PBEsol gives ordered Ta0.5Nb0.5P (Pmm2) a lattice constant a of 3.288 Å, a lattice constant b of 3.318 Å, a lattice constant c of 5.695 Å, a density of 8.976 g/cm³, a mean distance to the nearest neighbour of 2.520 Å and a shortest distance from P to its first shell of neighbours of 2.519 Å.

PBE predicts that C15 ZrV2 (Fd-3m) has a lattice constant a of 7.358 Å, a density of 6.440 g/cm³ and a mean distance to the nearest neighbour of 2.751 Å. As measured, it has a = 7.442 Å (C15) and a density of 6.4 g/cm³.